{"compound": "tetragonal calcium squarate", "space_group": "I41/amd", "system": "-0.8% [100] uniaxial strain", "method": "HSE", "V/N [Å³/atom]": 13.6}
{"compound": "tetragonal BaRu2BiP", "space_group": "I4mm", "method": "HSE12s", "remark": "without LO-TO splitting", "top zone-centre optical mode [cm^-1]": 373}
{"compound": "tetragonal CaPtSb2", "space_group": "P4/nmm", "method": "GGA-PBEsol", "density [g/cm^3]": 8.430, "mean nearest-neighbor separation [Å]": 2.936, "lattice parameter a [Å]": 4.449, "lattice parameter c [Å]": 9.526, "average nearest-neighbor distance at the 4-coordinate Pt site [Å]": 2.689}
{"compound": "cubic Ba2TiSnO6", "space_group": "Fm-3m", "method": "r²SCAN", "density [g/cm^3]": 6.655, "mean nearest-neighbor separation [Å]": 2.171, "lattice parameter a [Å]": 8.124, "average nearest-neighbor distance at the 12-coordinate Ba site [Å]": 2.873}